DFT results

Q: What does r²SCAN give for PbHgS2 (No. 115) (remark: doubtful: the cell and its end members may not have kept one structure)?
A: The formation energy referenced to the F-43m phases of HgS and PbS is 32.03 meV atom⁻¹.